Simulation summary

PBEsol run on CdZn2O3 [I-4m2], +1.5% biaxial strain in the (001) plane finished: strain normal to the (001) plane = -2.359 %
PBEsol run on SnSi2O6 [C222], on the lattice of GeSi2O6 (remark: doubtful) finished: hole mass (harmonic mean over directions) = 2.059 m_e
r²SCAN+D4 run on demicheleite-(Br) (BiSBr) finished: electron effective mass = 0.43 electron masses
HSEsol run on TiSrO₃ [#99] finished: calculated smallest direct gap = 3.675 eV; vs observed: TiSrO3 (cubic perovskite, Pm-3m): smallest direct gap 3.75 eV (Γ-Γ)